compound & space group & theory & result \\
\hline
trigonal MoFeCl₆ & P3̄1c, trigonal & r2SCAN+U+rVV10 & energy above hull 0.0 meV/atom; density 3.18 g/cm³ \\
tetragonal Ga₂Rh₅HfY₂ & P4/mbm, tetragonal & r2SCAN & states at Fermi level with spin-orbit coupling 0.34 per eV per atom \\
orthorhombic CsH₂I & Pmmn, orthorhombic & r2SCAN+rVV10 & hole mass (along b) 2.0 m_e; hole mass (along a) 3.0 m_e; hole mass (along c) 3.5 m_e \\
cubic NiGdLiGe & F4̄3m, cubic & r2SCAN & energy above hull 79 meV/atom; cohesive energy 4.06 eV/atom; density 7.80 g/cm³ \\
orthorhombic MoBaO₃ & C222₁, orthorhombic & r2SCAN+U & bulk modulus 99 GPa \\
orthorhombic InLaBaO₄ & Pca2₁, orthorhombic & r2SCAN & shear modulus 43.7 GPa; Young's modulus 116 GPa; Poisson ratio 0.32; density 6.58 g/cm³; hydrostatic bulk modulus 110 GPa; universal anisotropy index 0.23 \\
monoclinic LaLiSiO₄ & P2₁/c, monoclinic & r2SCAN & nearest neighbours (Si–O) 1.63 Å; nearest neighbours (Li–O) 1.96 Å; nearest neighbours (La–O) 2.40 Å \\
monoclinic Eu₂FeB₂O₆ & C2/m, monoclinic & r2SCAN+U & nearest neighbours (B–O) 1.37 Å; nearest neighbours (Fe–O) 2.12 Å; nearest neighbours (Eu–O) 2.58 Å \\
tetragonal Zn₉Co₂Ca & I4₁/amd, tetragonal & r2SCAN & states at the Fermi level per eV per atom of its element (Ca 3d) 0.49; states at the Fermi level per eV per atom of its element (Co 3d) 0.95; states at the Fermi level per eV per atom of its element (Zn 3d) 0.009 \\
CaIrSb & Pnma & r2SCAN & formation energy -0.76 eV per atom \\
RbUO2(AsO4) & C2/c & r2SCAN & nearest neighbours (As–O) 1.68 Å; nearest neighbours (U–O) 1.80 Å; nearest neighbours (Rb–O) 2.90 Å \\
monoclinic Sc₅S₆ & C2/m, monoclinic & r2SCAN & elastic constant (C11) 162 GPa; elastic constant (C12) 40.3 GPa; elastic constant (C13) 55.1 GPa; elastic constant (C22) 165 GPa; elastic constant (C23) 55.6 GPa; elastic constant (C33) 150 GPa \\
orthorhombic UCe₂Se₅ & Pnma, orthorhombic & r2SCAN+rVV10 & effective density of valence states at 300 K 1.1e+20 per cm³; distance to the next valence band of its spin 0.00 eV; distance to the valence top of the other spin 0.65 eV \\
triclinic C₅H₅N₉ & P1̄, triclinic & HSE06 & calculated least direct gap 3.78 eV; calculated band gap with spin-orbit coupling 3.75 eV \\
tetragonal PtNi₃La₂Ge₄ & P4̄m2, tetragonal & r2SCAN & volume 17.6 Å³ per atom \\
K2PuO4 & I4/mmm & r2SCAN & sizes of spin moments (with spin-orbit coupling, Pu) 1.70 μB \\